crystal & symmetry & system & functional & remark & result \\
\hline
In-Ga-O in the amorphous phase (In:Ga at. ratio 1:1) & - & O atom (bonded to 2 In and 1 Ga; 3.64 Å from the defect) at an O vacancy with one H 3.2 Å away (charge -1; as H on metal; the missing O was bonded to 3 In and 1 Ga; the metals nearest to the vacant site are Ga at 1.7 Å, In at 1.8 Å, In at 2.5 Å, Ga at 3.6 Å and Ga at 3.7 Å) & r2SCAN & not checked against measurements; a learned potential made the glass; metals trap two of the electrons, and in HSE06 such forms are almost never as stable as charge +1; without the cell's charged background, about 0.2 eV higher per unit of positive charge; with the core hole its sign may differ & O 1s binding energy shift without final-state effects, relative to the O average in the defect-free film 0.04 eV; initial-state O 1s core-level binding energy shift relative to the same atom in the defect-free structure 0.03 eV \\
neutral Si–O bond hydrolysis in SiF3–OSiH3 (SiO2 cluster model) in water & - & +6 explicit H2O, pure H2O, associative & r2SCAN-D4/SMD//B3LYP-D4 & this method missed its lab check; the change with temperature is unreliable; rough, as its top isn't a saddle & log10 of the per-bond transition state theory rate in s⁻¹ at 80 °C in pure H2O 8.5; log10 of the per-bond transition state theory rate in s⁻¹ at 160 °C in pure H2O 7.9 \\
amorphous In-Ga-Zn oxide (In:Ga:Zn = 1:2:1) & - & Ga atom (bonded to 4 O; 3.99 Å from the defect) at an O vacancy holding one H (charge +1; as H on metal; the missing O was bonded to 1 In, 1 Ga and 1 Zn; nearest metals Zn at 2.0 Å, Ga at 2.0 Å, In at 2.9 Å, Ga at 3.1 Å and Ga at 3.2 Å) & LAK on r2SCAN geometries & such values missed their lab check; a learned potential made the glass & ⁷¹Ga quadrupole coupling C_Q (eQV_zz/h) -10.8 MHz \\
amorphous Ga-Zn oxide (Ga:Zn = 1:2) & - & O atom (bonded to 2 Ga and 1 Zn at 1.86 to 1.89 Å), defect-free, quenched sample 6 & r2SCAN & such values missed their lab check; a learned potential made the glass & C_Q(¹⁷O) 4.51 MHz; η (EFG) 0.38 \\
gas-phase dissociation MoO2(NH2)(iPr-amd)⁻ → MoO(NH2)(iPr-amd) + O⁻ & - & iPr-amd: N,N'-diisopropylacetamidinato & ωB97M-V//ωB97X-D3(BJ) & not checked against measurements; far from the other functionals & fragmentation energy at 0 K 5.07 eV \\
monoclinic HfO2 & P21/c & vacancy of O next to interstitial H, on the O site with 4 Hf neighbours at a mean 2.20 Å, net spin 0 μB at charge -1 and 1 μB at charge -2 & DD-r2SCAN & such values missed their lab check & vertical electron photoionization energy of the defect in charge state -2 1.48 eV \\
Cu & Fm-3m, #225 & Bi solute substituting for Cu at the 60° dislocation with Burgers vector 1/2⟨110⟩, dislocation with b = 1/2⟨110⟩ lying along ⟨110⟩ in the (111) slip plane, defect–image distance 7.6 Å along the line & PBEsol & the same calculation in r2SCAN missed its lab check & binding energy to the dislocation (positive = attractive) 0.74 eV \\
wurtzite BeO & - & interstitial iron atom & DD-RSH-CAM & a lower state may be missing; not converged with the cell's size; less sure for a partly filled d or f shell; the host's gap may be too wide; this method missed its lab check & (2-/4-) CTL above the VBM 10.90 eV; (2-/4-) CTL below the CBM 0.76 eV \\
clean AlSb(110) & - & reaction PH3(g) → PH2* + H* (dissociative adsorption; PH2 goes to the Al atom and H to the Sb atom) at two bonded surface atoms (bare Al and bare Sb), 1.61 nm² cell & transition-state theory on HSE06-D3(BJ)//r2SCAN+rVV10 & r2SCAN+rVV10 missed its lab check on barriers & base-10 logarithm of the per-site rate (s⁻¹, per free site) of barrier crossing from the gas at 1 Torr and 400 °C 0.5; base-10 logarithm of the per-site rate (s⁻¹, per free site) of barrier crossing from the gas at 1 Torr and 550 °C 0.9; base-10 logarithm of the per-site rate (s⁻¹, per free site) of barrier crossing from the gas at 1 Torr and 700 °C 1.3; log10 of the surface reaction rate constant in s⁻¹, starting from the adsorbed state, at 400 °C 2.6; log10 of the surface reaction rate constant in s⁻¹, starting from the adsorbed state, at 550 °C 4.5; log10 of the surface reaction rate constant in s⁻¹, starting from the adsorbed state, at 700 °C 5.8 \\
elementary step H2O2* → 2 OH* on an Rh(111) slab with 1.9 EtCp/nm² precoverage & - & cell cross-section 1.57 nm^2 & optB88-vdW//rev-vdW-DF2 & not checked against measurements & reaction energy for separately adsorbed reactants and products -2.87 eV \\
AlN & - & iridium substituting for aluminum, charge -1, spin 3/2, about C3v symmetry, nucleus: N with 3 Al at 1.84 Å and 1 Ir at 2.10 Å, 2.1 Å from the atom with the most spin & HSE06 & - & isotropic ¹⁴N hfcc 2.89 MHz; dipolar hyperfine coupling T of ¹⁴N (A∥ = A_iso + 2T) 0.66 MHz; ¹⁴N quadrupole coupling constant e²qQ/h 1.70 MHz; quadrupole asymmetry parameter 0.00; net spin within the atom's Voronoi cell 0.146 electrons; PAW-sphere s spin population of the atom 0.004 electrons \\
Si2N2O & - & Si PKA, sinoite structure, c < b < a, PKA bonded to 3 N and 1 O, 200-atom cell, 0 K, recoil along [-1 -0.34 0.94], 36° from the nearest bond direction, impact parameter 0.9 Å to the N atom 3.8 Å ahead, single trajectory at E_PKA = 32.6 eV & HSE06 on r2SCAN geometries & not checked against measurements & trajectory maximum of E_pot − E_pot(perfect crystal) 27.00 eV \\
polar Pca2₁ HfO2 with cation-site fractions of 6.25% La and 6.25% Nb & - & Hf28La2Nb2O64 SQS supercell, one configuration, matched to the polar phase's (001) plane at -2% biaxial strain, own lowest-energy orientation & r2SCAN & not checked against measurements & smallest pseudocubic lattice constant 4.969 angstrom; bpc (apc ≤ bpc ≤ cpc) 5.171 angstrom; long-axis lattice parameter of the pseudocubic cell 5.296 angstrom \\
α-quartz SiO2 & P3221 & interstitial B, net spin 0 μB at charge -1 and 1 μB at charge -2, in a metastable form at charge -2 & HSE06 & - & (-/2-) CTL above the VBM 7.54 eV; (-/2-) CTL below the CBM 0.28 eV \\
Ga-Zn-O in the amorphous phase (Ga:Zn at. ratio 1:5) & - & hydroxyl's O at interstitial H (charge +1) & r2SCAN with half a core hole & such values missed their lab check; a learned potential made the glass; some sites include a lasting rearrangement of the glass & O K-edge XAS onset shift vs. the same atom without the defect (mean of 28 sites) 2.01 eV; O K-edge absorption onset shift relative to the same atom without the defect, minimum over 28 sites 1.17 eV; shift in the O K-edge onset energy relative to the same atom in the defect-free structure, highest value among 28 sites 2.57 eV; SD (1σ) of the shift in O K-edge XANES onset energy over 28 sites 0.30 eV; E_onset(defect) − E_onset(defect-free) for the O K edge of the same atom, averaged over the 5 sites bound to 1 Ga and 2 Zn 1.91 eV; O K-edge XAS onset shift versus the same atom in the defect-free cell, averaged over 19 sites with 3 Zn neighbours 2.06 eV \\
a shorted capacitor of polar (Pca21) HfO2 (001) between Ti-ended TiN(111) electrodes & - & 8 cation planes thick, rock-salt TiN strained to fit the film, abrupt single-domain model, polarization counted from cubic fluorite, with 1/2 O removed and 1/2 F added for each outermost cation at its top interface, polarized toward the top interface & r2SCAN+rVV10 & not checked against measurements; includes any change in the interface's reconstruction & energy change from the stoichiometric interface (relative to O2 and F2 at 0 K, uncorrected) 0.58 eV per O replaced \\